Simulation summary

Compound; Symmetry; Case; Theory; Remark; Maximum zone-center phonon frequency (no LO-TO splitting) [cm⁻¹]
Hg2NBr; R3m; at 4 GPa; PBE+D3(BJ); without LO-TO splitting; 467